- Y-Zn-Ga compound Y₃Zn₂Ga (space group #123), (110)-oriented surface, 9.9 Å film: PBEsol E_vac − EF 3.6 eV
- TaWGe (space group P-62m), (10-10) surface, 6.1 Å film: r2SCAN surface energy σ 2.5 J/m²